First-principles data

monoclinic Nb₂CaO₆ (C2/m, no. 12)
functional: r2SCAN+rVV10
net magnetic moment: 0.00 μB per atom